tetragonal SrTiO3, Rh_Ti defect, charge state 0, total spin 1/2, approximate point group C1; DD-PBE0 on HSE06 geometries (remark: some of the distortion may be the host's own); net spin on all the O atoms 0.37 electrons; net spin on all the Rh atoms 0.63 electrons; net spin on all the Sr atoms 0.00 electrons; net spin on all the Ti atoms -0.01 electrons
cubic Y2O3 (#206), Zr_Y-Si_Y pair, defect charge +1, S = 1/2, Y positions (6 × O, d_avg = 2.28 Å) and (6 × O, d_avg = 2.28 Å), ~C1 point symmetry; PBEsol on HSE06 geometries (remark: this charge is never the stable one); net spin on all the O atoms 0.36 electrons; net spin on all the Si atoms 0.01 electrons; net spin on all the Y atoms 0.24 electrons; net spin on all the Zr atoms 0.39 electrons
monoclinic ZrO2 (#14), V_O-Y_Zr pair, S = 1/2 center of charge 0 and roughly C1 symmetry, on the O site coordinated by 3 Zr at 2.09 Å on average; PBEsol on HSE06 geometries; net spin on all the O atoms 0.31 electrons; net spin on all the Y atoms 0.14 electrons; net spin on all the Zr atoms 0.55 electrons
rutile TiO2 (P42/mnm), Pd on Ti's site, charge +2, spin 1, about Cs symmetry; PBEsol on HSE06 geometries (remark: a lower, rearranged state exists); net spin on all the O atoms 1.87 electrons; net spin on all the Pd atoms 0.26 electrons; net spin on all the Ti atoms -0.13 electrons